Calculated properties

crystal	space group	theory	shear modulus [GPa]	Young's modulus [GPa]	measured
monoclinic ordered Hf0.25Zr0.5Ti0.25Pt	Pm	r2SCAN	53	146	-
hexagonal Mg2ZrAlB8	P6/mmm	r2SCAN	141	335	-
tetragonal YB4	P4/mbm	r2SCAN	149	351	Young's modulus 350 GPa
trigonal CaZn2Ga2Ge2	P-3m1	PBEsol	40	98	-
Ni3Ga2Ge	P6/mmm	r2SCAN	69	180	-
orthorhombic Ca2MgPd2	Immm	r2SCAN	26	68	-
orthorhombic YRu3Si2	Cccm	r2SCAN+rVV10	81	214	-
Si13As9	P2/m	r2SCAN	18	41	-
tetragonal MgAl2SnP4	I-4	r2SCAN	40	101	-
monoclinic SrGa4ThN6	Cm	PBEsol	53	141	-
rhombohedral TaNbO3F3	R3m	r2SCAN	66	172	-
tetragonal ordered Hf0.5Ti0.5Pt2Zn	P4/mmm	r2SCAN	77	205	-
orthorhombic Tb2Ni6ZnAl8Si	Cmmm	r2SCAN	84	207	-
monoclinic WSiO4	Cc	r2SCAN+U	97	253	-
orthorhombic TiGe2O6	Cmmm	r2SCAN	137	346	-
monoclinic Os3P3Te2Se	P21/c	r2SCAN+rVV10	115	281	-